We ran r2SCANh+SOC on GaAl3InBAs6 (Cm) and found that its alloy formation enthalpy from the Cm parent compounds GaAl4BAs6 and GaIn4BAs6 is 18.91 meV/atom.